* low-density a-InGaZnO₄ (ρ = 4.75 g/cm³), In atom (bonded to 5 O; 3.91 Å from the defect) at interstitial H (charge -1; as H on metal; nearest metals Zn at 1.6 Å, Zn at 1.7 Å, Ga at 3.7 Å, In at 3.8 Å and Zn at 3.9 Å): r²SCAN (remark: such values missed their lab check, which had only other elements; a learned potential made the glass; usually not the lowest form at this charge; includes a lasting rearrangement of the glass) ¹¹⁵In quadrupolar coupling constant C_Q 57 MHz, ηQ 0.61